DFT results

| Formula | Symmetry | Case | measured | Functional | Remark | Result |
|---|---|---|---|---|---|---|
| orthorhombic ordered Ta0.5Nb0.5B2 | Pmmm | (1,1) superlattice | - | PET-MAD-S 1.6 (machine-learned potential) | - | bulk elastic modulus 219 GPa |
| rhombohedral ordered Mg0.4Cd0.6S0.6Te0.4 | R3m | uniaxially strained by +0.8% along [11-20] | - | PET-OMat-S+D3(BJ) (machine-learned potential) | without LO-TO splitting | highest Γ-point phonon frequency 370 cm⁻¹ |
| tetragonal CuO | P42/mmc | uniaxially strained by -0.8% along [100] | - | DFT-HSE06 | - | theoretical band gap E_g 0.00 eV |
| tetragonal ordered Ca3Mg0.5Cd1.5In | I4mm | - | - | PBEsol+D3(BJ) | doubtful: it includes the strain energy of another functional's geometry | formation energy from the elements -0.37 eV/atom |
| monoclinic GaBN2 | Cm | - | - | DFT-PBEsol | - | G_Hill 162.4 GPa; VRH Young's modulus 402.5 GPa; maximum phonon frequency at Γ (simulation cell) 1013 cm⁻¹; GaN–BN mixing energy (P63mc endmembers as reference) 342.8 meV per atom; polycrystalline Poisson's ratio ν (Hill average) 0.239; Vickers hardness H_V from an empirical formula 24.52 GPa |
| A15 Nb3Sn | Pm-3n | - | band gap = 0 eV (A15, a metal, no gap) | rSCAN | - | theoretical band gap E_g 0.00 eV |
| orthorhombic GaO | Immm | under biaxial strain of +4.5% in the (001) plane, other dimensions fixed | - | DFT-HSE06 | - | theoretical minimum direct band gap 2.317 eV |
| B2 CoGa | - | - | - | DFT-PBEsol | - | bulk elastic modulus 202 GPa |